HSE06 hybrid DFT gives S on N's site next to Zr on Al's site in wurtzite AlN [P63mc] (in its lowest form at each charge) (remark: not checked against measurements) a lowest principal value of the elastic dipole (positive if it expands the crystal) (charge 0) of 26.4 eV, a middle principal value of the elastic dipole (positive if it expands the crystal) (charge 0) of 30.7 eV and a highest principal value of the elastic dipole (positive if it expands the crystal) (charge 0) of 30.7 eV. DD-r2SCAN predicts that a pair made of an aluminum atom occupying a silicon lattice site and a missing nitrogen atom in sinoite (disilicon dinitride oxide) (ground-state configuration in each charge state) (remark: the pair may not be bound; not checked against measurements) has a lowest principal value of the elastic dipole (positive if it expands the crystal) (charge -2, Fermi level at the valence band top) of -1.7 eV, a middle principal value of the elastic dipole (positive if it expands the crystal) (charge -2, Fermi level at the valence band top) of 11.0 eV and a highest principal value of the elastic dipole (positive if it expands the crystal) (charge -2, Fermi level at the valence band top) of 20.4 eV. DD-r2SCAN gives Y on Hf's site next to Y on Hf's site in HfO2 [Pca21] (in its lowest form at each charge) (remark: not checked against measurements) a lowest principal value of the elastic dipole (positive if it expands the crystal) (charge 0) of 19.5 eV, a middle principal value of the elastic dipole (positive if it expands the crystal) (charge 0) of 29.2 eV and a highest principal value of the elastic dipole (positive if it expands the crystal) (charge 0) of 32.3 eV. HSE06 hybrid DFT gives a pair made of a nitrogen atom occupying an oxygen lattice site and a zirconium atom occupying a gallium lattice site in monoclinic gallium sesquioxide (ground-state configuration in each charge state) (remark: not checked against measurements) a lowest principal value of the elastic dipole (positive if it expands the crystal) (charge 0) of 11.0 eV, a middle principal value of the elastic dipole (positive if it expands the crystal) (charge 0) of 12.0 eV and a highest principal value of the elastic dipole (positive if it expands the crystal) (charge 0) of 14.1 eV. HSE06 hybrid DFT predicts that a pair made of a nitrogen atom occupying an oxygen lattice site and the hydrogen interstitial in theta-aluminum(III) oxide (ground-state configuration in each charge state) (remark: the pair may not be bound; not checked against measurements) has a lowest principal value of the elastic dipole (positive if it expands the crystal) (charge +2, Fermi level at the valence band top) of -6.7 eV, a middle principal value of the elastic dipole (positive if it expands the crystal) (charge +2, Fermi level at the valence band top) of 11.0 eV and a highest principal value of the elastic dipole (positive if it expands the crystal) (charge +2, Fermi level at the valence band top) of 16.2 eV. HSE06 hybrid DFT gives a pair made of a boron atom occupying a beryllium lattice site and a missing beryllium atom in wurtzite beryllium monoxide (ground-state configuration in each charge state) (remark: not checked against measurements) a lowest principal value of the elastic dipole (positive if it expands the crystal) (charge -1, Fermi level at the valence band top) of -2.7 eV, a middle principal value of the elastic dipole (positive if it expands the crystal) (charge -1, Fermi level at the valence band top) of 3.3 eV and a highest principal value of the elastic dipole (positive if it expands the crystal) (charge -1, Fermi level at the valence band top) of 3.5 eV. DD-r2SCAN gives a pair made of a boron atom occupying a silicon lattice site and a carbon-on-silicon antisite defect in 4H-carborundum (ground-state configuration in each charge state) (remark: not checked against measurements) a lowest principal value of the elastic dipole (positive if it expands the crystal) (charge 0) of -23.6 eV, a middle principal value of the elastic dipole (positive if it expands the crystal) (charge 0) of -22.3 eV and a highest principal value of the elastic dipole (positive if it expands the crystal) (charge 0) of -11.7 eV. HSE06 hybrid DFT gives a pair made of a calcium atom occupying a gallium lattice site and a manganese atom occupying a gallium lattice site in gallium mononitride (GaN) (ground-state configuration in each charge state) (remark: not checked against measurements) a lowest principal value of the elastic dipole (positive if it expands the crystal) (charge -1, Fermi level at the valence band top) of 11.0 eV, a middle principal value of the elastic dipole (positive if it expands the crystal) (charge -1, Fermi level at the valence band top) of 16.6 eV and a highest principal value of the elastic dipole (positive if it expands the crystal) (charge -1, Fermi level at the valence band top) of 17.7 eV. DD-r2SCAN gives a pair made of a scandium atom occupying a zirconium lattice site and a missing oxygen atom in monoclinic zirconium(IV) oxide (ground-state configuration in each charge state) (remark: the supercell may bias an open shell's anisotropy; not checked against measurements) a lowest principal value of the elastic dipole (positive if it expands the crystal) (charge 0) of -4.8 eV, a middle principal value of the elastic dipole (positive if it expands the crystal) (charge 0) of -2.0 eV and a highest principal value of the elastic dipole (positive if it expands the crystal) (charge 0) of 0.0 eV. HSE06 hybrid DFT predicts that a lead atom occupying a zinc lattice site in zinc monoxide (ZnO) (ground-state configuration in each charge state) (remark: not checked against measurements) has a lowest principal value of the elastic dipole (positive if it expands the crystal) (charge +2, Fermi level at the valence band top) of 11.0 eV, a middle principal value of the elastic dipole (positive if it expands the crystal) (charge +2, Fermi level at the valence band top) of 15.3 eV and a highest principal value of the elastic dipole (positive if it expands the crystal) (charge +2, Fermi level at the valence band top) of 15.3 eV. r2SCAN meta-GGA gives an osmium atom occupying a gallium lattice site in CuAu-type In0.5Ga0.5As (ordered alloy, lowest-energy configuration for each charge state) (remark: not checked against measurements) a lowest principal value of the elastic dipole (positive if it expands the crystal) (charge +1, Fermi level at the valence band top) of -2.1 eV, a middle principal value of the elastic dipole (positive if it expands the crystal) (charge +1, Fermi level at the valence band top) of 0.1 eV and a highest principal value of the elastic dipole (positive if it expands the crystal) (charge +1, Fermi level at the valence band top) of 0.1 eV. HSE06 hybrid DFT gives a pair made of a chlorine atom occupying a tellurium lattice site and the hydrogen interstitial in zinc telluride (ZnTe) (ground-state configuration in each charge state) (remark: not checked against measurements) a lowest principal value of the elastic dipole (positive if it expands the crystal) (charge 0) of -5.1 eV, a middle principal value of the elastic dipole (positive if it expands the crystal) (charge 0) of -0.3 eV and a highest principal value of the elastic dipole (positive if it expands the crystal) (charge 0) of 3.2 eV. HSE06 hybrid DFT predicts that a pair made of a carbon atom occupying an oxygen lattice site and a magnesium atom occupying a hafnium lattice site in ordered Hf0.5Zr0.5O2 [Pc, No. 7] (ordered alloy, lowest-energy configuration for each charge state) (remark: not checked against measurements) has a lowest principal value of the elastic dipole (positive if it expands the crystal) (charge -2, Fermi level at the valence band top) of -3.5 eV, a middle principal value of the elastic dipole (positive if it expands the crystal) (charge -2, Fermi level at the valence band top) of 15.2 eV and a highest principal value of the elastic dipole (positive if it expands the crystal) (charge -2, Fermi level at the valence band top) of 20.1 eV. HSE06 hybrid DFT gives Mg on In's site next to Mg on In's site in bixbyite In2O3 [Ia-3] (in its lowest form at each charge) (remark: the pair may not be bound; not checked against measurements) a lowest principal value of the elastic dipole (positive if it expands the crystal) (charge -2, Fermi level at the valence band top) of -7.3 eV, a middle principal value of the elastic dipole (positive if it expands the crystal) (charge -2, Fermi level at the valence band top) of -6.4 eV and a highest principal value of the elastic dipole (positive if it expands the crystal) (charge -2, Fermi level at the valence band top) of -6.1 eV. HSE06 hybrid DFT gives B on Si's site next to P on Si's site in HfSiO4 [I41/amd] (in its lowest form at each charge) (remark: the pair may not be bound; not checked against measurements) a lowest principal value of the elastic dipole (positive if it expands the crystal) (charge -2, Fermi level at the valence band top) of -2.2 eV, a middle principal value of the elastic dipole (positive if it expands the crystal) (charge -2, Fermi level at the valence band top) of -1.7 eV and a highest principal value of the elastic dipole (positive if it expands the crystal) (charge -2, Fermi level at the valence band top) of 2.0 eV. HSEsol predicts that a pair made of a zinc atom occupying a copper lattice site and a zinc atom occupying a copper lattice site in cuprite (red copper oxide) (ground-state configuration in each charge state) (remark: the supercell may bias an open shell's anisotropy; not checked against measurements) has a lowest principal value of the elastic dipole (positive if it expands the crystal) (charge +1, Fermi level at the valence band top) of 3.5 eV, a middle principal value of the elastic dipole (positive if it expands the crystal) (charge +1, Fermi level at the valence band top) of 4.3 eV and a highest principal value of the elastic dipole (positive if it expands the crystal) (charge +1, Fermi level at the valence band top) of 5.2 eV. r2SCAN meta-GGA gives Pt on Si's site next to interstitial Li in diamond cubic Si [Fd-3m] (in its lowest form at each charge) (remark: the spin is unsure) a lowest principal value of the elastic dipole (positive if it expands the crystal) (charge -1, Fermi level at the valence band top) of 0.0 eV, a middle principal value of the elastic dipole (positive if it expands the crystal) (charge -1, Fermi level at the valence band top) of 0.7 eV and a highest principal value of the elastic dipole (positive if it expands the crystal) (charge -1, Fermi level at the valence band top) of 8.0 eV.